Computed values

Crystal & Space group & Case & Functional & Remark & Result \\
\hline
Si0.5Ge0.5(100)-(2×1), with one H on each dimer atom & - & surface Ge atom (bonded to H and 2 Ge, and to In of the adsorbate; 0.1 Å above the adsorbate-free surface's top heavy atom) beside reacted InCl3 (inserted into a surface Ge-Si bond), coverage 0.82 per nm² & r2SCAN+rVV10 & one random arrangement of the alloy; other products may be lower & d_Ge-H 1.55 angstrom; shortest Ge–Ge bond length 2.43 angstrom; longest Ge–Ge bond length 2.44 angstrom; d(Ge–In_ads) 2.58 angstrom \\
SiO$_{2}$ film on a relaxed Si$_{0.25}$Ge$_{0.75}$(001) substrate & - & Ge atom (bonded to 2 Si at 2.42 to 2.48 Å and 1 Ge at 2.51 Å; 0.0 Å from the defect's centre; 0.9 Å into the Si0.25Ge0.75 from the interface) at a Ge dangling bond (backed by two Si and one Ge) (charge -1; 0.9 Å into the Si0.25Ge0.75 from the interface) in a stack & HSE06 ΔSCF & atoms' shifts narrowly missed their lab check; one small model of the interface; the alloy is an ordered stand-in & ΔBE(Ge 2p) vs. the interior average of defect-free Si$_{0.25}$Ge$_{0.75}$ -1.44 eV \\
Cu & Fm$\bar{3}$m & random distribution of Ru on the Cu sublattice, N$_{defects}$/N$_{sites}$ = 5.8/100, static ions, directional average & PBEsol + Kubo-Greenwood & - & residual (zero-temperature) resistivity 57.2 micro-ohm cm; residual resistivity per unit defect concentration 9.9 μΩ cm per % of sites \\
non-crystalline In-Zn oxide of metal composition In:Zn = 1:5 & - & Zn atom (bonded to 5 O; 3.67 Å from the defect) at an O vacancy (charge +2; the missing O was bonded to 1 In and 3 Zn; nearest metals Zn at 2.4 Å, Zn at 2.5 Å, Zn at 2.7 Å, Zn at 3.1 Å and In at 3.1 Å) & HSE06 on r2SCAN geometries & such values missed their lab check; a learned potential made the glass; includes a lasting rearrangement of the glass & ⁶⁷Zn quadrupole coupling constant (C_Q) -20.5 MHz \\